{"compound": "Tl₄TiO₄", "space_group": "P1̄", "method": "DFT-r2SCAN", "density [g/cm³]": 8.34, "energy above competing phases [meV/atom]": 34, "cohesive energy [eV/atom]": 4.28}
{"compound": "Y₄CoSi₂", "space_group": "Pnma", "method": "DFT-r2SCAN", "density [g/cm³]": 4.79, "energy above competing phases [meV/atom]": 91, "cohesive energy [eV/atom]": 4.90}